compound, symmetry, case, functional, remark, electron affinity χ [eV], experimental value
trigonal ordered Ge₀.₇₅Si₀.₂₅O₂, P3₂21, "(202̄1) face, terminated by O over 3 O, from the bulk band edges", r²SCAN, -, 4.98, -
orthorhombic CuInSeS, I2₁2₁2₁, "(110) face, terminated by Se over CuIn, from the bulk band edges", HSE06, -, 4.70, -
cubic SiO₂, I4̄3m, "(111) face, terminated by half a plane of O over Si₂O, from the bulk band edges", HSE06, -, 2.98, SiO2 (amorphous): electron affinity 0.9 eV (298 K)
orthorhombic K₂TiF₅, Pnma, "(101) face, terminated by 2 K over KF₂, from the bulk band edges", HSE06, -, 0.28, -
tetragonal Ba₂Zn₃As₂O₂, I4/mmm, "(105) face, terminated by half a plane of O over Zn, from the bulk band edges", r²SCAN, -, 2.93, -
monoclinic CoF₃, C2/c, "(311̄) face, terminated by 2 F over F, from the bulk band edges", r2SCAN+U, -, 8.08, -
TmP5, P21/m, "(10-1) surface, ending in P over TmP2, from the bulk band edges", r²SCAN, 4f levels left out, 4.76, -
perovskite CrPuO₃, -, "(100) face, terminated by 2 O over Pu, from the bulk band edges", r²SCAN, -, 3.05, -
Sr4Fe4O11, Cmmm, "(021) surface, ending in O over Fe4O5, from the bulk band edges", r2SCAN+U, -, 5.37, -
Mg2ZnSb2, P3m1, "(01-11) surface, ending in Sb over Zn, from the bulk band edges", r²SCAN, -, 4.98, -
orthorhombic Eu₂PdH₄, Pnma, "(001) face, terminated by Eu over 2 H, from the bulk band edges", HSE06, -, 0.92, -
tetragonal Cu₄SiP₈, I4₁/a, "(110) face, terminated by Cu over P, Cu and P, from the bulk band edges", r²SCAN, -, 4.21, -